Q: What does r2SCAN + SOC give for Sr2AgAs (space group Fm-3m)?
A: The r2SCAN-calculated gap including spin-orbit effects is 0.23 eV.

Task: estimate the DFT (r2SCAN) result for Ba5Ga5Bi (space group P-6m2).
Answer: Ba 5p electron count per atom (filled states) 5.9, occupied Ba 5p band center relative to the Fermi level -14.58 eV, Ga 4s electron count per atom (filled states) 1.3, occupied Ga 4s band center relative to the Fermi level -6.09 eV, Ga 4p electron count per atom (filled states) 2.6 and Bi 6s electron count per atom (filled states) 1.8

Q: What does DFT (r2SCAN) give for Ca3Ag4Al4 (space group I-43m)?
A: The formation energy per atom is -0.3 eV per atom.

Q: What does DFT (r2SCAN) give for Ba8SrAu5 (space group C2/m)?
A: The atomic volume is 47 Å3/atom.

Q: What does DFT (r2SCAN) give for Mn2CoGaN (space group C2/m)?
A: The atomic volume is 12 Å3/atom.

Task: estimate the DFT (r2SCAN) result for ScPd15Cu4 (space group P4/mmm).
Answer: density of states at the Fermi energy 0.95 per eV per atom

Task: estimate the r2SCAN+rVV10 result for La3As2S (space group Immm).
Answer: absorption cross section per particle volume (C_abs/V) for a small sphere immersed in water, 400 to 700 nm 9.6 μm²/μm³ and absorption cross section per particle volume (C_abs/V) for a small sphere immersed in water, 700 to 1350 nm 15 μm²/μm³

Q: What does DFT (r2SCAN) give for Ba2Zn2B6O13 (space group P-1)?
A: The energy above the ground-state hull is 0.0 meV/atom, the cohesive energy per atom is 6.16 eV per atom and the density is 4.01 g/cm³.

Task: estimate the r2SCAN+U shifted to the HSE06 gap result for K2MnV2O7 (space group P-421m).
Answer: no(589 nm) 1.88 and refractive index nc at 589 nm 1.85

Q: What does r2SCAN+rVV10 shifted to the HSE06 gap give for CsOsCl6 (space group R-3m)?
A: The static refractive index n(0) is 2.10, the high-frequency dielectric constant is 4.43, the n at 589 nm is 2.46, the optical birefringence (λ → ∞) is 0.016, the double refraction for 589 nm light is 0.092 and the direct absorption onset at α = 1 μm⁻¹ is 2.29 eV.

Q: What does DFT (r2SCAN) give for V2CrAs4 (space group C2/m)?
A: The electric field gradient (EFG) Vzz at vanadium nuclei is -3.16 ×10²¹ V/m², the asymmetry parameter of the electric field gradient at V is 0.12, the absolute value of eQV_zz/h at the vanadium nucleus is 3.97 MHz, the frequency of the uppermost V NQR line is 0.850 MHz, the electric field gradient (EFG) Vzz at chromium nuclei is -0.91 ×10²¹ V/m² and the asymmetry parameter of the electric field gradient at Cr is 0.37.

Task: estimate the r2SCAN + SOC result for rubidium hexafluoroantimonate (space group R-3).
Answer: valence-band spin-splitting energy 0.00 meV, coefficient α of the SOC-induced valence-band spin splitting 0.00 eV Å, conduction-band spin splitting 0.00 meV and conduction-band spin-splitting coefficient α 0.00 eV Å

Q: What does r2SCAN+rVV10 give for FeTaTe4 (space group C2/m)?
A: The density of states at the Fermi level with spin-orbit coupling is 0.27 per eV per atom.

Task: estimate the DFT (r2SCAN) result for BaMgPd2In4 (space group Amm2).
Answer: electric field gradient (EFG) Vzz at barium nuclei -4.92 ×10²¹ V/m², asymmetry parameter of the electric field gradient at Ba 0.68, absolute value of eQV_zz/h at the barium nucleus 28.1 MHz, frequency of the uppermost Ba NQR line 15.1 MHz, electric field gradient (EFG) Vzz at magnesium nuclei -1.44 ×10²¹ V/m² and asymmetry parameter of the electric field gradient at Mg 0.65

Task: estimate the r2SCAN shifted to the HSE06 gap result for Cs2AgIrF6 (space group Fm-3m).
Answer: direct absorption onset at α = 10 μm⁻¹ 5.48 eV, 589 nm absorption coefficient due to k-conserving transitions 0.00 per μm and ideal solar cell efficiency for a 0.5 μm thick absorber with direct absorption only 0.0 %

Task: estimate the DFT (r2SCAN) result for Mg2(PO4)Cl (space group Pna21).
Answer: C11 143 GPa, C12 57.1 GPa, C13 45.7 GPa, C22 122 GPa, C23 54.1 GPa and C33 160 GPa